Calculated properties

RbBeAs [C2/m] by r2SCAN+rVV10 → theoretical band gap 1.94 eV